Simulation summary

PBEsol ΔSCF on r2SCAN+rVV10 geometries gives a surface Mo atom (bonded to H, O and 10 Mo; 1.1 Å below the adsorbate-free surface's top heavy atom) beside reacted GeH4 (split into GeH3 (on Mo) and H (on Mo)) on Mo(110)-(2×1) with 0.5 ML of O in threefold hollow sites (0.89 nm⁻² coverage) (remark: its lab check passed, but had no case like this; other products may be lower) a Mo 3d5/2 core-level binding energy relative to EF (calibrated against one experimental peak) of 228.04 eV and a ΔEB(Mo 3d5/2) relative to the substrate line of 0.15 eV.